- K2TaBr2Cl4 in C2/m: r2SCAN+rVV10 formation energy -1.8 eV per atom
- rhombohedral LiErSeS in R3m: r2SCAN volume 21 Å³ per atom
- Mn3Ni4Sn in R-3m: r2SCAN largest spin moment within a sphere 3.76 μB
- orthorhombic Sr₂CuF₆ in Cmce: r2SCAN distance to the next valence band of its spin 0.00 eV, distance to the valence top of the other spin 0.02 eV